MgBe2Cl6 (C222, orthorhombic) was studied in r2SCAN, where its ΔH_f equals -1.8 eV atom⁻¹.
Within r2SCAN, langasite-type Sr3Ga2Ge4O14 is found to have a ΔH_f of -2.3 eV atom⁻¹.
Within r²SCAN+rVV10, KTlCl (Cmcm, orthorhombic) is found to have a ΔH_f of -1.4 eV atom⁻¹.
Within r²SCAN+U, LiGa2CrF6 (Fm-3m, cubic) is found to have a ΔH_f of -2.5 eV atom⁻¹.
Within r2SCAN, Ru2Ir7C (P-6m2, hexagonal) is found to have a ΔH_f of 0.1 eV atom⁻¹.
BaPtAl (P2_13, cubic) was studied in r2SCAN, where its ΔH_f equals -0.9 eV atom⁻¹.
Within r2SCAN, CoMnN2 (R-3m, rhombohedral) is found to have a ΔH_f of -0.2 eV atom⁻¹.
Ba2ZnGaH9 (R3) was studied in PBE, where its ΔH_f equals -0.3 eV atom⁻¹.
Sm2Te3 (Pnma, orthorhombic) was studied in r2SCAN, where its ΔH_f equals -1.7 eV atom⁻¹.
Within r2SCAN, SrBiO2Br (Cmcm) is found to have a ΔH_f of -2.1 eV atom⁻¹.
Within r2SCAN, K2Cd2SnAs (P4mm, tetragonal) is found to have a ΔH_f of -0.4 eV atom⁻¹.
Na11Hg2Cd2 (P-3m1, trigonal) was studied in r2SCAN, where its ΔH_f equals -0.1 eV atom⁻¹.
Within vdW-DF-cx, TlHS (Pnma) is found to have a ΔH_f of -0.2 eV atom⁻¹.
RbLaS2 (R-3m, rhombohedral) was studied in r²SCAN+rVV10, where its ΔH_f equals -2.2 eV atom⁻¹.
RbGaO2 (Pna2_1, orthorhombic) was studied in r2SCAN, where its ΔH_f equals -2.0 eV atom⁻¹.
Within PBE, LaIrB (P21/c) is found to have a ΔH_f of -0.7 eV atom⁻¹.
ReOBr2 (C2/m, monoclinic) was studied in optB86b-vdW, where its ΔH_f equals -0.7 eV atom⁻¹.
Zr2P3S (P4mm) was studied in PBEsol, where its ΔH_f equals -1.2 eV atom⁻¹.
RbDyO2 (R-3m, rhombohedral) was studied in r2SCAN, where its ΔH_f equals -3.0 eV atom⁻¹.
Within r2SCAN, MgPt4In4 (R-3m, rhombohedral) is found to have a ΔH_f of -0.6 eV atom⁻¹.
BaHfTeSe2 (Pnma, orthorhombic) was studied in r²SCAN+rVV10, where its ΔH_f equals -1.7 eV atom⁻¹.
Sr3PbSe2S2 (I4/mmm, tetragonal) was studied in HSE06, where its ΔH_f equals -1.9 eV atom⁻¹.
Within r²SCAN+rVV10, Pt2ZnAl3 (Pn-3m, cubic) is found to have a ΔH_f of -0.8 eV atom⁻¹.
LuInO2 (R3m, rhombohedral) was studied in r²SCAN+rVV10, where its ΔH_f equals -2.6 eV atom⁻¹.